VSe2, Br incorporated on the Se sublattice (Br_Se) in a sheet, doped with 7.14% bromine; DFT (PBE); thickness between the outermost atoms 3.233 Å; mean distance between the dopant and its 3 nearest neighbours 2.659 Å; ΔA_atom/A_atom 0.983 %
HfSSe in P3m1, sheet, 2 layers; r²SCAN+rVV10; cleavage energy 0.31 J m-2
OsRuAs4 in P2/m, (110) surface, 10.6 Å film; MACE-MPA-0 (machine-learned potential); E_surf 1.20 J m-2
cubic GaAs, (1 1 0)-oriented surface, 10.1 Å slab; PW91 (remark: doubtful: it includes the strain energy of another functional's geometry); E_surf 0.61 J m-2; vs expt.: surface energy = 0.87 J/m² ((110) face, fracture energy, fracture experiments)
Co3Ta, (0001) thin film, with a thickness of about 10 Å; r2SCAN meta-GGA; electronic density of states near the Fermi level (within about 0.2 eV) 0.468 states/eV per atom; spin polarisation in the vicinity of the Fermi level -78.79 %; maximum spin magnetic moment on a single atom 1.336 Bohr magnetons
Cu2Ni in Immm, (1 0 0)-oriented surface, 5.0 Å slab; r2SCAN meta-GGA (remark: doubtful); electronic density of states near the Fermi level (within about 0.2 eV) 0.704 states/eV per atom
rock-salt KCl; DFT (PBEsol); lattice parameter a 6.247 Å; ρ_calc 2.031 g/cm3; nearest-neighbor distance averaged over all atoms 3.124 Å; avg. distance from Cl to its 6 NNs 3.124 Å; vs expt.: a = 6.29 Å (face-centered cubic, powder), density = 1.98 g/cm³ (sylvine)
InAs, (110) thin film, approximately 9 Å thick, with Sb on the outermost As sites; DFT (PBEsol); ionisation energy 4.47 eV
Heusler AlNi2Nb, Mo incorporated on the Nb sublattice (MoNb), 1 out of 8; DFT (PBEsol); substitution energy E_sub 0.97 eV
ordered InP0.5Sb0.5 in P-4m2, Sn incorporated on the Sb sublattice (SnSb), 1 out of 8; DFT (PBEsol); lattice parameter a 4.371 Å; unit-cell edge length c 6.237 Å; mean distance between the dopant and its 4 nearest neighbours 2.745 Å; change in average atomic volume 0.095 %
Co2NbScSb2 in R3m; PET-OMat-S (machine-learned potential); c44 84.08 GPa
Pt3PdSi2 in Amm2, neutral Si-on-Pd antisite (site 1 of 2), 36-atom cell, from the pure elements; PET-MAD-S 1.6 (machine-learned potential); defect formation enthalpy ΔH_f 1.95 eV